| formula | system | functional | final-state In–N bond length (new bond) [Å] |
|---|---|---|---|
| (0001) face of β-Si3N4 bearing 6.0 NH2 and 6.0 NH per 100 Å² | reaction N-H* + InCp → N-In* + CpH (first ligand exchange), cell area 1.50 nm² | r2SCAN+rVV10 | 2.11 |